At the DD-PBE0 on HSE06 geometries level, a Co-for-Ga substitution in indium gallium zinc oxide (InGaZnO$_{4}$) [P2/m] (Ga and Zn ordered in rows, charge +1, spin 3/2, about Cs symmetry, nucleus: Co with 5 O at 1.84 to 1.96 Å, part of the defect and with the most spin) (remark: not checked against measurements; the ground state is unsure; the sign means little, as η is near 1) shows an e²Qq/h (⁵⁹Co) of 133 MHz.

At the r2SCAN+rVV10 level, SnCl4 adsorbed on α-cristobalite SiO2(101) with 2.4 OSiMe3 and 2.4 OH per nm² (coverage 0.61 per nm², intact) (remark: distant slab atoms move, so it may depend on the cell's size; one of several forms of this termination) shows a d$_{min}$(Sn_ads-O_surf) of 2.40 Å, a d$_{min}$(H···Cl) for O-H···Cl hydrogen bonds donated by the surface of 2.50 Å and a maximum change in Sn–Cl bond length upon adsorption of 0.043 Å.